rhombohedral GeTa(PO4)3 (R3c, #161); r2SCAN meta-GGA (remark: signs depend on the cell's orientation); second-order nonlinear coefficient d33 -2.03 pm/V; second-order nonlinear coefficient d22 1.01 pm/V; second-order nonlinear coefficient d31 0.84 pm/V
kesterite CZGeS (I-4, #82); r2SCAN meta-GGA (remark: signs depend on the cell's orientation); second-order nonlinear coefficient d14 -36.4 pm/V; second-order nonlinear coefficient d31 -24.2 pm/V
half-Heusler LiMgBi; r2SCAN meta-GGA (remark: signs depend on the cell's orientation); second-order nonlinear coefficient d14 -77.7 pm/V
triclinic InSe3 (P1, #1); r2SCAN meta-GGA (remark: signs depend on the cell's orientation); second-order nonlinear coefficient d23 -18.8 pm/V; second-order nonlinear coefficient d14 18.1 pm/V; second-order nonlinear coefficient d31 7.57 pm/V; second-order nonlinear coefficient d32 -0.17 pm/V
monoclinic Ba2Ga2SiO7 (P2_1, #4); r2SCAN meta-GGA (remark: signs depend on the cell's orientation); second-order nonlinear coefficient d22 -0.27 pm/V; second-order nonlinear coefficient d16 -0.15 pm/V; second-order nonlinear coefficient d14 0.12 pm/V; second-order nonlinear coefficient d23 0.03 pm/V
trigonal YSiBO5 (P3_1, #144); r2SCAN meta-GGA (remark: signs depend on the cell's orientation); second-order nonlinear coefficient d33 0.83 pm/V; second-order nonlinear coefficient d11 0.81 pm/V; second-order nonlinear coefficient d22 -0.40 pm/V; second-order nonlinear coefficient d31 -0.40 pm/V
tetragonal Ag2InBSe4 (I-4, #82); r2SCAN meta-GGA (remark: signs depend on the cell's orientation); second-order nonlinear coefficient d31 -59.5 pm/V; second-order nonlinear coefficient d14 -34.5 pm/V
orthorhombic Sr3Mo2N6 (Imm2, #44); r2SCAN meta-GGA (remark: signs depend on the cell's orientation); second-order nonlinear coefficient d31 -34.7 pm/V; second-order nonlinear coefficient d32 -3.24 pm/V; second-order nonlinear coefficient d33 -3.05 pm/V